We ran ωB97M-V//PBE0-D3(BJ) on the gas-phase reaction Ag(hfac)(PF3) → Ag(hfac) + PF3 (hfac: hexafluoroacetylacetonato) (remark: not checked against measurements) and found that its Gibbs free energy of reaction at 500 K and 1 bar is 6 kJ mol⁻¹ and its Gibbs free energy of reaction at 700 K and 1 bar is -29 kJ mol⁻¹.